First-principles data

At the TPSS level, Hf₂TiNbN₄ in #74 (Imma atomic arrangement with 62% mixed pairs) shows a DOS within ~0.4 eV of E_F of 0.397 states/eV per atom.

At the PET-OMat-S (machine-learned potential) level, CuAu-ordered CuInSe₂ (ε_biax = +1% in the (001) plane) shows a lowest optical phonon frequency at Γ (imaginary shown as negative) of 50.36 cm⁻¹.

According to r2SCAN, LaSb₂As₃ in #187 (+1.5% (101̄0) biaxial strain, out-of-plane dimension fixed) has a DOS within ~0.2 eV of E_F of 0.277 states/eV per atom, an E(ε) − E(0) of 5.373 meV/atom and an average of the two in-plane principal stresses (tension taken as positive) of 2.209 GPa.

At the PBE+D3(BJ) level, NbMo₃S₈ in #187 (+3% (0001) biaxial strain, out-of-plane dimension fixed) shows a ⟨d_NN⟩ of 2.438 angstrom, a distance from niobium to the closest atom in its first coordination shell of 2.462 angstrom and a distance from niobium to the furthest atom in its first coordination sphere of 2.462 angstrom.